DFT results

| Compound | Symmetry | Case | observed | Method | Result |
|---|---|---|---|---|---|
| Zr3NiC | Cmcm | - | - | r²SCAN | product of λ and the phonons' mean square energy in r2SCAN, with any correction for spin-orbit coupling 237 meV²; logarithmic mean energy of the phonons that couple 20.2 meV |
| Sc3AgS | #62 | - | - | r²SCAN | phonon-limited resistivity at 300 K along the best direction in r2SCAN 46.19 μΩ cm |
| MgGa2SnN4 | #7 | temperature: 900, bands: hse06, carriers: electrons, doping: 19 | - | strained cells' stresses (r²SCAN+rVV10) | longitudinal modulus, as AMSET was given it 280 GPa |
| K6SrCl8 | #225 | - | - | HSE | calculated least direct gap 6.51 eV; calculated band gap with spin-orbit coupling 6.47 eV; density 1.96 g/cm³; energy above competing phases 2 meV/atom |
| BaTiTeO6 | P312 | - | - | r²SCAN | volume 15.1 Å³/atom |
| MgTi3N4 | #65 | - | - | r²SCAN with the coupling to phonons | Sommerfeld coefficient γ in r2SCAN, with any correction for spin-orbit coupling 9.21 mJ/(mol K²) |
| Li2ZnGeO4 | Pc | - | - | r²SCANh, of the electrons alone, at long wavelengths | birefringence 0.026; refractive index 1.728 |
| MgAs2 | #12 | - | - | r²SCAN, intrinsic part, bands filled at 300 K | spin Hall conductivity in r2SCAN with the spin along its own flow 30 ħ/e S/cm; spin Hall conductivity in r2SCAN 57 ħ/e S/cm |
| BaSrNiWO6 | F-43m | - | - | HSE06, on the structure from r²SCAN+U, of the electrons alone, at long wavelengths | birefringence 0.000; refractive index 2.106 |
| Bi2MgTe4 | #166 | - | - | rev-vdW-DF2 | formation energy -0.40 eV/atom |
| Cu2BeSnS4 | #82 | temperature: 600, bands: hse06, carriers: holes, doping: 19 | - | AMSET without the carriers' screening of phonons (r²SCAN's bands fitted to HSE06's, with spin-orbit coupling) | Seebeck coefficient with 10¹⁹ holes per cm³ at 600 K by AMSET 504 μV/K; peak power factor with holes at 600 K by AMSET 27.7 μW/(cm K²); peak power factor with holes at 600 K by AMSET along the best axis 30.4 μW/(cm K²); ratio of the best axis's peak power factor with holes at 600 K by AMSET to the worst axis's at that doping 1.2; peak figure of merit with holes at 600 K for an assumed lattice 0.99 |
| CuGaTeSe | #24 | - | - | r²SCAN | net magnetic moment 0.00 μB/atom |
| ZrSnF6 | #13 | - | - | PBE0, of the electrons alone, at long wavelengths | birefringence 0.105; refractive index 1.643 |
| α-CuV2O6 | P-1 | - | - | r²SCAN+U+rVV10 | net magnetic moment 0.00 μB/atom |
| Bi3OTe3 | #176 | (0001) surface plane | - | r²SCAN+rVV10 | surface energy 0.32 J/m2 |
| Y8Sc7Ga | #187 | - | - | r²SCAN | calculated band gap 0.00 eV |
| ZrTi3C4 | Cmmm | (010) surface | - | r²SCAN | surface energy 1.73 J/m2 |
| ordered Sc2Mg0.5Zn2.5 | #123 | - | - | r²SCAN | formation energy -0.35 eV/atom |
| Cu2HgSiTe3S | #8 | - | - | strained cells' levels (r²SCAN, without spin-orbit coupling) | electrons' deformation potential 3.4 eV |
| Ti2NbO | #65 | - | - | linear response in r²SCAN | electron-phonon coupling λ 0.26 |
| Cu2SiSe3 | Cc | - | - | r²SCAN, on the structure from B3LYP, of the electrons alone, at long wavelengths | refractive index in r2SCAN 3.179; birefringence in r2SCAN 0.298 |
| monoclinic zirconia | #14 | - | formation enthalpy -1101 kJ/mol (monoclinic) | r²SCAN+rVV10 | formation energy -3.80 eV/atom |
| Ga2BiSb | I-42d | (110) surface | - | GGA-PBEsol | ionization energy 4.23 eV |
| La3AlO6 | Cmc21 | (110) surface | - | r²SCAN | surface energy 0.89 J/m2 |